DFT results

ωB97X-D3(BJ) predicts that gaseous GeF3Br⁻ (doublet, anion of: bromotrifluorogermane) has a θ_max(F–Ge–F) of 100 °.